We ran the study of adsorption in HSE06+D4 (starting from r²SCAN's structures) on the (0001) surface of shandite-type Ni3Sn2S2 (space group R-3m) and found that its H* adsorption energy ΔE_ads (hybrid DFT, HSE06+D4) is 0.02 eV, its adsorption energy E_ads of CO calculated using HSE06 with the D4 dispersion correction is -0.79 eV and its HSE06-D4 adsorption energy of H relative to that of CO is 0.80 eV.